compound  case  theory  remark  log10 of the defect's own diffusion coefficient in cm²/s at 300 °C (across [010])
single Mo adatom on the Si-terminated C11b MoSi₂(101) surface  unreconstructed surface, lowest-energy termination  PBEsol + transition-state theory with r2SCAN vibrations  the same calculation in r2SCAN missed its lab check on pure metals' adatoms; a lower path may exist; this ideal face wouldn't be stable in equilibrium  -16.1